Compound; Theory; Remark; Step-down rate per path via exchange with a step-edge atom at 25 °C [s⁻¹]; Step-down rate per path via exchange with a step-edge atom at 100 °C [s⁻¹]; Step-down rate per path via exchange with a step-edge atom at 250 °C [s⁻¹]; Step-down rate per path via exchange with a step-edge atom at 400 °C [s⁻¹]
single Rh atom adsorbed at an A-type, square-microfaceted step of Re(0001); transition-state theory on RPBE with r2SCAN+rVV10's prefactor; "the same calculation in r2SCAN+rVV10 missed its lab check on barriers; the prefactor is assumed, and may be tenfold off"; 0.0076; 6.6; 15000; 1.1e+06
a single Nb adatom at a close-packed step of W(110); transition-state theory on RPBE with r2SCAN+rVV10's prefactor; "the same calculation in r2SCAN+rVV10 missed its lab check on barriers; the prefactor is assumed, and may be tenfold off"; 2.2e-11; 8.7e-07; 0.16; 130
single Fe adatom at a densely packed step edge of Au(100); transition-state theory on r2SCAN+rVV10; "this method missed its lab check on barriers; the prefactor is assumed, and may be tenfold off"; 1.6e+08; 1.2e+09; 1.3e+10; 5e+10
adsorbed Ni monomer at a type-B step (triangular microfacet) on Pt(111); transition-state theory on RPBE with PBEsol's prefactor; "the same calculation in r2SCAN+rVV10 missed its lab check on barriers; the prefactor is assumed, and may be tenfold off"; 31; 5100; 1.7e+06; 4.1e+07